First-principles data

ωB97M-V/SMD//B3LYP-D4 gives the intermediate in the aqueous oxidation of the Si-C bond of Si(OSiH3)(OH)2-CH3 (a cluster model of a low-k organosilicate) by H2O2 (3 further explicit waters, etchant at 1 mol/L, multistep oxidation; at this point: adduct) a Si-C Wiberg bond order (bond to the leaving group) of 0.76, an intrinsic atomic orbital partial charge on the central silicon atom of 1.77 e and a leaving-carbon IAO charge of -0.92 e.

ωB97M-V/SMD//B3LYP-D4 gives the second transition state in the aqueous cleavage of the Si-C bond of Si(OH)3-CH3 (a cluster model of a low-k organosilicate) by OH⁻ (1 further explicit water, etchant at 1 mol/L, associative path; at this point: Si-C breaks and 2 H transfers) a Si-C Wiberg bond order (bond to the leaving group) of 0.19, an intrinsic atomic orbital partial charge on the central silicon atom of 1.89 e and a leaving-carbon IAO charge of -1.09 e.

ωB97M-V/SMD//B3LYP-D4 predicts that the second intermediate in the aqueous cleavage of the Si-C bond of SiF3-CH2Cl (a cluster model of a low-k film, as made or after a plasma) by F⁻ (3 further explicit waters, etchant at 1 mol/L, associative path; at this point: adduct) has a Si-C Wiberg bond order (bond to the leaving group) of 0.66, an intrinsic atomic orbital partial charge on the central silicon atom of 1.90 e, a leaving-carbon IAO charge of -0.68 e and a WBI of the newly formed Si–O bond of 0.37.

ωB97M-V/SMD//B3LYP-D4 gives the intermediate in the aqueous cleavage of the Si-C bond of SiF3-CH2Cl (a cluster model of a low-k film, as made or after a plasma) by HF (3 further explicit waters, etchant at 1 mol/L, associative path; at this point: adduct) a Si-C Wiberg bond order (bond to the leaving group) of 0.69, an intrinsic atomic orbital partial charge on the central silicon atom of 1.90 e, a leaving-carbon IAO charge of -0.68 e and a WBI of the newly formed Si–O bond of 0.32.